Calculated properties

When the Dy_Al defect in kyanite-type Al2GeO5 (most favourable growth environment for this defect, position 2i, (x, y, z) = (0.45, 0.71, 0.7)) is calculated with r²SCAN with HSE06 band edges (remark: further charges may be stable), the formation energy with Fermi level at valence band top (charge 0) is 2.38 eV.
We ran r²SCAN with HSE06 band edges on the Sc_K defect in ScKO2 in #166 (under the most favorable growth conditions for the defect) and found that its formation energy with Fermi level at valence band top (charge +2) is -4.79 eV, its formation energy with Fermi level at valence band top (charge +1) is -0.57 eV, its formation energy with Fermi level at valence band top (charge 0) is 3.98 eV and its formation energy with Fermi level at valence band top (charge -1) is 8.93 eV.